Within rev-vdW-DF2, MoCl<sub>5</sub> on the (110) surface of molybdenum precovered with 23.2 boron atoms per nm² (surface cell area 1.12 nm²) (remark: this method missed its lab check on clean surfaces; an adsorbed state may be short-lived; it may split as it lands; it binds differently on the clean surface) is found to have an adsorption energy penalty vs. the clean surface (positive = weaker binding) of 5.02 eV.
RuCl2(CO)3(ads) on H-precovered Ru(0001) with an H areal density of 9.8 × 10^14 cm⁻² (cell cross-section 1.02 nm^2) was studied in rev-vdW-DF2 (remark: this method missed its lab check on clean surfaces; an adsorbed state may be short-lived; it may split as it lands), where its adsorption energy penalty vs. the clean surface (positive = weaker binding) equals 1.22 eV.